HfSeS (P3m1) by r²SCAN+D4 → rigidity modulus 23 GPa, Young's modulus 56 GPa
TaSe (R-3m) by r²SCAN+rVV10 → rigidity modulus 28 GPa, Young's modulus 72 GPa
YCu3 (Cmcm) by DFT-r2SCAN → rigidity modulus 34 GPa, Young's modulus 92 GPa
Ba3Al2Ge3 (P-62m) by DFT-r2SCAN → rigidity modulus 22 GPa, Young's modulus 55 GPa
Hf3Zn3C (Fd-3m) by DFT-r2SCAN → rigidity modulus 94 GPa, Young's modulus 231 GPa
Bi4O4Se3 (Cm) by r²SCAN+rVV10 → rigidity modulus 24 GPa, Young's modulus 66 GPa
Sc4PtTe (Pnma) by DFT-r2SCAN → rigidity modulus 39 GPa, Young's modulus 102 GPa
ZnSiAsP (Cc) by r²SCAN+rVV10 → rigidity modulus 54 GPa, Young's modulus 134 GPa